Computed values

AgTlS (No. 62) by r2SCAN (remark: without LO-TO splitting) => highest zone-center phonon frequency 266 cm-1
In4Al2NAs5 (No. 6), lattice fixed to that of In4Al2NP5 by PBEsol (remark: without LO-TO splitting) => highest zone-center phonon frequency 536 cm-1
LaYIr4 (No. 216) by PBEsol (remark: without LO-TO splitting) => highest zone-center phonon frequency 211 cm-1
CsKBr2 (No. 166), under 2 GPa pressure by BLYP+D3 (remark: without LO-TO splitting) => highest zone-center phonon frequency 135 cm-1
boron monoselenide (No. 166) by r²SCAN+D3(BJ) (remark: without LO-TO splitting) => highest zone-center phonon frequency 1044 cm-1
AgIr7 (No. 123), -1.5% isotropic strain within the (110) plane by PET-OMat-S (machine-learned potential) (remark: without LO-TO splitting) => highest zone-center phonon frequency 207 cm-1
KGaTe2 (No. 122) by AM05 (remark: without LO-TO splitting) => highest zone-center phonon frequency 205 cm-1
Ga3Al2As4Sb (No. 160) by GFN1-xTB (tight binding) (remark: without LO-TO splitting) => highest zone-center phonon frequency 342 cm-1